Calculated properties

HSE06 hybrid DFT gives Cu_{Si} in silicon (charge 0, spin 1/2, about Cs symmetry, nucleus: Si with 3 Si at 2.34 to 2.37 Å and 1 Cu at 2.37 Å, with the most spin, mean of 2 alike) (remark: not the lowest state that a search found; not HSE06's ground state; may be spin-contaminated; sensitive to the k-mesh; rough, as it's sensitive to the k-mesh; the isotropic part lacks core polarization) a principal ²⁹Si hyperfine value (smallest in size) of -87.1 MHz, a principal ²⁹Si hyperfine value (middle in size) of -87.8 MHz and a principal ²⁹Si hyperfine value (largest in size) of -170 MHz.